* tetragonal beryllium telluride (BeTe) (space group P4_2/mnm, no. 136), +2% uniaxial strain along [110]: AM05 mean electronic dielectric constant ε∞ 7.028, direction-averaged n(0) 2.651 [experiment: unstrained BeTe (F-43m): refractive index = 2.65 (at 589 nm); unstrained BeTe (zinc blende, F-43m): electronic permittivity = 7 (298 K, infrared reflection)]
* monoclinic cadmium tin oxide (CdSnO3) (space group P2_1/m, no. 11), -2.25% uniaxial strain along [010]: GGA-PBEsol (remark: doubtful) mean electronic dielectric constant ε∞ 4.583, direction-averaged n(0) 2.141
* Rb2AlH5 (space group P4/mmm): HLE16 mean electronic dielectric constant ε∞ 2.518, direction-averaged n(0) 1.587, ne − no 0.121
* monoclinic Cu2CdSiO4 (space group C2/m, no. 12): GGA-PBEsol (remark: doubtful) mean electronic dielectric constant ε∞ 5.790, direction-averaged n(0) 2.406